Calculated properties

According to BEEF-vdW on rev-vdW-DF2 geometries, an ordered monolayer of the phosphonic acid C11H25O4P (R-PO(OH)2 → RPO3H* + ½ H2, R = 11-hydroxyundecyl) on (111) face of bare silver (Γ = 3.47 molecules nm⁻², 1/cell) (remark: this kind of calculation missed its lab check; such changes were mostly too negative) has a change in work function on coating of 0.09 eV.
At the rev-vdW-DF2 level, an ordered monolayer of the aminosilane C16H34F3NSi (O-H* + R-SiMe2(NMe2) → O-SiMe2R* + HNMe2, R = 12,12,12-trifluorododecyl) on 4H-SiC(0001), with one OH on each top Si atom (3.05 molecules per nm², 1 per cell) (remark: this kind of calculation missed its lab check; on the hexagonally stacked one of this polytype's two terraces; such changes were mostly too negative; the uncoated slab has two close forms, which differ in work function; the reference surface relaxed to a lower form) shows a change in work function on coating (the step in the vacuum level, with no band bending) of 1.12 eV.
According to rev-vdW-DF2, an ordered monolayer of the carboxylic acid C13H10O2 (R-COOH → RCOO* + ½ H2, R = biphenyl-4-yl) on (111) face of bare iridium (Γ = 3.93 molecules nm⁻², 2/cell) (remark: this kind of calculation missed its lab check; such changes were mostly too negative) has a change in work function on coating of -2.23 eV.
At the r2SCAN+rVV10 on rev-vdW-DF2 geometries level, an ordered monolayer of the phosphonic acid C12H27O3P (R-PO(OH)2 → RPO3H* + H*, R = dodecyl, H* on a surface anion) on uncoated rutile-phase SnO$_{2}$(110) (Γ = 4.66 molecules nm⁻², 2/cell) (remark: this kind of calculation missed its lab check; sensitive to the slab's thickness; such changes were mostly too negative; not every molecule is bonded to the surface) shows a change in work function on coating (the step in the vacuum level, with no band bending) of -2.14 eV.
According to BEEF-vdW on rev-vdW-DF2 geometries, an ordered monolayer of the thiol C10H5F17S (R-SH → RS* + ½ H2, R = 1H,1H,2H,2H-perfluorodecyl) on (111) face of bare aluminum (Γ = 3.63 molecules nm⁻², 1/cell) (remark: this kind of calculation missed its lab check; such changes were mostly too negative; a thicker slab binds a little more weakly) has a change in work function on coating of 0.57 eV.
At the BEEF-vdW on rev-vdW-DF2 geometries level, an ordered monolayer of the phosphonic acid C11H26NO3P (R-PO(OH)2 → RPO3H* + ½ H2, R = 11-aminoundecyl) on (110) face of bare tungsten (Γ = 4.04 molecules nm⁻², 2/cell) (remark: this kind of calculation missed its lab check; such changes were mostly too negative; its size may be too small, as electrons can leak through the layer) shows a change in work function on coating of -3.23 eV.
According to BEEF-vdW on rev-vdW-DF2 geometries, an ordered monolayer of the amine C6H7N (R-NH2 → RNH2*, R = phenyl) on bare tetragonal SrTiO3(001), TiO2-ended (Γ = 3.3 molecules nm⁻², 1/cell) (remark: this kind of calculation missed its lab check; such changes were mostly too negative) has a change in work function on coating (the step in the vacuum level, with no band bending) of -1.46 eV.
According to BEEF-vdW on rev-vdW-DF2 geometries, an ordered monolayer of the phosphonic acid C6H2F5O3P (R-PO(OH)2 → RPO3H* + ½ H2, R = pentafluorophenyl) on (0001) face of bare ruthenium (Γ = 2.65 molecules nm⁻², 1/cell) (remark: this kind of calculation missed its lab check; such changes were mostly too negative) has a change in work function on coating of -0.55 eV.
According to optB88-vdW on rev-vdW-DF2 geometries, an ordered monolayer of the thiol C8H18S (R-SH → RS* + H*, R = octyl, H* on a surface anion) on alpha-phase Al$_{2}$O$_{3}$ with a clean exposed (1$\bar{1}$02) plane (Γ = 2.74 molecules nm⁻², 2/cell) (remark: this kind of calculation missed its lab check; such changes were mostly too negative) has a change in work function on coating (the step in the vacuum level, with no band bending) of 0.02 eV.
At the optB88-vdW on rev-vdW-DF2 geometries level, an ordered monolayer of the carboxylic acid C13H26O2 (R-COOH → RCOO* + ½ H2, R = dodecyl) on (0001) face of bare titanium (Γ = 3.85 molecules nm⁻², 2/cell) (remark: this kind of calculation missed its lab check; r2SCAN+rVV10's magnetism here may be an artefact; such changes were mostly too negative; noisy by about 0.05 eV; a carboxylate has bent over, and binds through its carbon too; without spin, though the layer may be magnetic) shows a change in work function on coating of -1.39 eV.
At the BEEF-vdW on rev-vdW-DF2 geometries level, an ordered monolayer of the phosphonic acid C11H26NO3P (R-PO(OH)2 → RPO3H* + H*, R = 11-aminoundecyl, H* on a surface anion) on bare monoclinic HfO2(001) (2.53 molecules per nm², 2 per cell) (remark: this kind of calculation missed its lab check; such changes were mostly too negative; the surface may rebuild to a lower form; protons moved, so the layer isn't quite the equation's product; includes a rearrangement of the surface) shows a change in work function on coating (the step in the vacuum level, with no band bending) of -1.79 eV.
At the r2SCAN+rVV10 on rev-vdW-DF2 geometries level, an ordered monolayer of the carboxylic acid C13H23F3O2 (R-COOH → RCOO* + H*, R = 12,12,12-trifluorododecyl, H* on a surface anion) on unfunctionalized AlN(10$\bar{1}$0) (Γ = 4.32 molecules nm⁻², 2/cell) (remark: this kind of calculation missed its lab check; such changes were mostly too negative) shows a change in work function on coating (the step in the vacuum level, with no band bending) of 0.38 eV.
According to optB88-vdW on rev-vdW-DF2 geometries, an ordered monolayer of the alkyne C6H10 (R-C≡CH → RCC* + ½ H2, R = butyl) on unfunctionalized NiAl(110) (Γ = 4.33 molecules nm⁻², 1/cell) (remark: this kind of calculation missed its lab check; such changes were mostly too negative; noisy by about 0.05 eV) has a change in work function on coating of -1.33 eV.
According to rev-vdW-DF2, an ordered monolayer of the amine C6H7N (R-NH2 → RNH2*, R = phenyl) on bare (0001) surface of θ-TaN ending in an Ta layer (Γ = 3.36 molecules nm⁻², 1/cell) (remark: this kind of calculation missed its lab check; such changes were mostly too negative; a ring has leant over, and binds through its carbons) has a change in work function on coating of -2.58 eV.
At the optB88-vdW on rev-vdW-DF2 geometries level, an ordered monolayer of the sulfonic acid C18H38O3S (R-SO3H → RSO3* + H*, R = octadecyl, H* on a surface anion) on bare monoclinic ZrO$_{2}$(001) substrate (Γ = 2.48 molecules nm⁻², 2/cell) (remark: this kind of calculation missed its lab check; such changes were mostly too negative; the surface may rebuild to a lower form; includes a rearrangement of the surface) shows a change in work function on coating (the step in the vacuum level, with no band bending) of -1.03 eV.
At the optB88-vdW on rev-vdW-DF2 geometries level, an ordered monolayer of the sulfonic acid C8H18O3S (R-SO3H → RSO3* + H*, R = octyl, H* on a surface anion) on unfunctionalized MgO(100) (Γ = 3.25 molecules nm⁻², 2/cell) (remark: this kind of calculation missed its lab check; such changes were mostly too negative) shows a change in work function on coating (the step in the vacuum level, with no band bending) of 0.89 eV.
At the rev-vdW-DF2 level, an ordered monolayer of the carboxylic acid C12H24O2 (R-COOH → RCOO* + ½ H2, R = undecyl) on bare Ni(111) (5.5 molecules per nm², 2 per cell) (remark: this kind of calculation missed its lab check; such changes were mostly too negative) shows a change in work function on coating of -1.51 eV.
According to r2SCAN+rVV10 on rev-vdW-DF2 geometries, an ordered monolayer of the phosphonic acid C18H39O3P (R-PO(OH)2 → RPO3H* + ½ H2, R = octadecyl) on unfunctionalized TiN(100) (Γ = 3.74 molecules nm⁻², 1/cell) (remark: this kind of calculation missed its lab check; such changes were mostly too negative) has a change in work function on coating of 0.51 eV.
According to optB88-vdW on rev-vdW-DF2 geometries, an ordered monolayer of the thiol C4H10S (R-SH → RS* + ½ H2, R = butyl) on (0001) face of bare rhenium (Γ = 3.81 molecules nm⁻², 1/cell) (remark: this kind of calculation missed its lab check; such changes were mostly too negative; noisy by about 0.05 eV) has a change in work function on coating of -2.07 eV.
At the BEEF-vdW on rev-vdW-DF2 geometries level, an ordered monolayer of the alcohol C12H26O (R-OH → RO* + ½ H2, R = dodecyl) on (110) face of bare tantalum (Γ = 3.72 molecules nm⁻², 2/cell) (remark: this kind of calculation missed its lab check; such changes were mostly too negative) shows a change in work function on coating of -2.06 eV.
According to BEEF-vdW on rev-vdW-DF2 geometries, an ordered monolayer of the amine C10H6F17N (R-NH2 → RNH2*, R = 1H,1H,2H,2H-perfluorodecyl) on uncoated rutile-phase GeO$_{2}$(110) (Γ = 3.74 molecules nm⁻², 2/cell) (remark: this kind of calculation missed its lab check; sensitive to the slab's thickness; such changes were mostly too negative) has a change in work function on coating (the step in the vacuum level, with no band bending) of -1.85 eV.
According to r2SCAN+rVV10 on rev-vdW-DF2 geometries, an ordered monolayer of the amine C8H19N (R-NH2 → RNH2*, R = octyl) on bare W$_{2}$N(001) crystallizing in the tetragonal β-Mo$_{2}$N type (Γ = 3.64 molecules nm⁻², 2/cell) (remark: this kind of calculation missed its lab check; such changes were mostly too negative) has a change in work function on coating of -2.21 eV.
According to rev-vdW-DF2, an ordered monolayer of the thiol C11H25NS (R-SH → RS* + ½ H2, R = 11-aminoundecyl) on (110) face of bare molybdenum (Γ = 4.09 molecules nm⁻², 2/cell) (remark: this kind of calculation missed its lab check; such changes were mostly too negative) has a change in work function on coating of -2.45 eV.
At the rev-vdW-DF2 level, an ordered monolayer of the phosphonic acid C6H2F5O3P (R-PO(OH)2 → RPO3H* + ½ H2, R = pentafluorophenyl) on (111) face of bare gold (Γ = 3.43 molecules nm⁻², 2/cell) (remark: this kind of calculation missed its lab check; such changes were mostly too negative; without the herringbone reconstruction) shows a change in work function on coating of 0.66 eV.